Sc2B3C3 in P63/mcm
functional: r2SCAN
bulk modulus K: 214 GPa

O19V12 in P2, #3
functional: r2SCAN
average surface energy of the equilibrium crystal shape: 0.73 J/m2
Wulff area ratio A_{hkl}/A_total for the dominant form: 57 %
flatness of the equilibrium crystal habit: 2.53
degree of elongation of the equilibrium particle shape: 1.06
sphericity Ψ of the equilibrium particle shape: 0.77
ΔEf (5 nm particle): -2.485 eV/atom

Cu5O12PbPt2 in Pn-3, #201, (111) face
functional: r2SCAN
surface energy γ: 1.1 J/m2

Cs3BaSrBiO6 in C2
functional: r2SCAN
magnetic moment: 0.0 μB per atom

ZnB2O4 in Pc
functional: r2SCAN+rVV10
rigidity modulus: 107 GPa
modulus of elasticity in tension: 271 GPa

As15Br15S16Te2 in P1, #1
functional: HSE06+D3
enthalpy of formation: -0.2 eV/atom

PbS4Sr in P4/nbm, #125
functional: rev-vdW-DF2
density: 4.95 g/cc
energy above the convex hull of competing phases: 23 meV/atom

Dy5Co(BO3)6 in P-3
functional: r2SCAN
enthalpy of formation: -3.1 eV/atom

CuV in P4/nmm, #129
functional: r2SCAN
enthalpy of formation: 0.1 eV/atom

C3Mo2Tc2 in C2/m, #12
functional: r2SCAN
enthalpy of formation: 0.2 eV/atom

CsGaTeSe in C2/c
functional: the study of doping limits (r2SCAN, against HSE06's band edges)
EF − EV at the p-type doping limit: -0.03 eV
CBM energy minus n-type Fermi-level pinning energy: 0.29 eV
higher of the two doping limits, each measured into the gap from its band edge: 0.29 eV

AsInO4 in Cmcm, #63
functional: r2SCAN+rVV10
cell volume per atom: 13 Å3/atom